First-principles data

With r²SCAN, we obtain for ZnTa2O6 (C2) (+2.4% biaxial strain in the (001) plane, other dimensions held) an average nearest-neighbor distance of 1.894 Å, a minimum first-shell distance around O of 1.803 Å and a distance from O to its farthest first-shell neighbor of 2.174 Å.
With r²SCAN, we obtain for NbW2Pt2Al4 (C222) (at 2 GPa) an average volume per atom of 15.4 Å^3/atom.
Calculations on TiTaNiGa5 (P4/mmm, No. 123) (on the lattice of TiTaNiAl5) with HSE06 (remark: doubtful) yield a Hill-averaged shear modulus G_H of 72.90 GPa, a Hill-averaged Young's modulus of 183.7 GPa, an elastic stiffness constant C11 of 189.5 GPa, an elastic stiffness constant C12 of 124.7 GPa, an elastic stiffness constant C13 of 74.25 GPa and an elastic stiffness constant C33 of 224.2 GPa.
With HSE06+D3, we obtain for Hf4SnS9Se (P3m1, No. 156) (at 2 GPa) a cell parameter a of 3.604 Å, a c of 28.82 Å, a density of 6.149 g cm⁻³, an average nearest-neighbor distance of 2.533 Å, a minimum first-shell distance around Se of 2.637 Å and a distance from Se to its farthest first-shell neighbor of 2.637 Å.
Calculations on a two-dimensional crystal of cadmium(II) iodide with r²SCAN+D3(BJ) yield a calculated electronic band gap of 2.93 eV.
With TPSS, we obtain for ordered Hf0.5Ti0.5Br3 (Fm-3m, No. 225) (remark: not the ground state) a N(E) within ~0.2 eV of E_F of 0.622 states/eV per atom, a spin polarization near the Fermi level of 99.88 % and a maximum atom-resolved spin moment of 1.473 μ_B.
Calculations on PbMoF6 (Fm-3m, No. 225) with PET-OMat-S (machine-learned potential) yield a K_0 of 48 GPa.
Calculations on AgCu8 (P-31m) with EAM (force field) yield an average volume per atom of 12.5 Å^3/atom.
Calculations on MoNi5 (Cmmm) with SevenNet-0 (machine-learned potential) (remark: without LO-TO splitting) yield a highest optical phonon frequency at Γ of 279 cm^-1.
With r²SCAN+rVV10, we obtain for LuCoC2 (P4/nmm, No. 129) an average volume per atom of 10.6 Å^3/atom.
Calculations on MgCd2SSe2 (Imm2, No. 44) with TPSS yield a calculated electronic band gap of 1.34 eV.
Calculations on Hf3Co2Zr2Si5 (Pmm2, No. 25) with OFR2 yield a N(E) within ~0.4 eV of E_F of 0.674 states/eV per atom.